| formula | space group | method | volume [Å³/atom] |
|---|---|---|---|
| MnK4N3 | P-1 | r2SCAN | 26.0 |
| Bi4Pd5 | Pmm2 | r2SCAN | 21.6 |